Computed values

We ran GGA-PBEsol on In2Ga3P5 (R3m) (remark: without LO-TO splitting) and found that its highest zone-center phonon frequency is 373 cm-1.